Task: estimate the r²SCAN result for the (0 1 0) HfTiSiGe surface [P21/m] (3.7 Å film).
Answer: surface energy 1.84 J/m2

Q: What does SevenNet-l3i5 (machine-learned potential) give for the (11-20) surface of O3-NaTiS2 [R-3m] (10.4 Å film)?
A: The surface energy is 0.47 J/m2.